{"compound": "monoclinic Cs2KCo3Se6", "space_group": "C2/m", "system": "+2.4% biaxial strain in the (100) plane", "method": "GGA-PBEsol", "remark": "without LO-TO splitting", "highest optical phonon frequency at Γ [1/cm]": 264}
{"compound": "Ag2HgGeSe2Te2", "space_group": "Fmm2", "system": "-1.5% uniaxial strain along [100]", "method": "GGA-PBEsol", "computed E_g [eV]": 0.00}
{"compound": "orthorhombic K3H2F", "space_group": "Immm", "system": "at 1.5 GPa", "method": "GGA-PBEsol", "lowest optical phonon frequency at Γ (imaginary shown as negative) [1/cm]": 103.7}
{"compound": "rhombohedral CdTl4P4S", "space_group": "R3m", "system": "at 1 GPa", "method": "HSE", "computed E_g [eV]": 0.00}
{"compound": "Si5C", "space_group": "P3m1", "system": "at 6 GPa", "method": "SCAN+rVV10", "V/N [A^3/atom]": 15.8}
{"compound": "trigonal ZrNbMo4", "space_group": "P-3m1", "method": "GGA-PBEsol", "elastic stiffness c33 [GPa]": 263.8, "elastic stiffness c44 [GPa]": 99.09, "Voigt-Reuss-Hill Poisson ratio ν_VRH": 0.345, "longitudinal sound velocity v_l (polycrystalline) [km/s]": 5.792, "shear sound speed (polycrystalline) [km/s]": 2.814, "θ_D from elastic constants [K]": 370.6}
{"compound": "tetragonal Hf2MoCu", "space_group": "P4/mmm", "method": "PET-MAD-S 1.6 (machine-learned potential)", "lowest optical phonon frequency at Γ (imaginary shown as negative) [1/cm]": 75.87}
{"compound": "tetragonal CaAl2Se4", "space_group": "I-4", "method": "r²SCAN", "V/N [A^3/atom]": 26.7}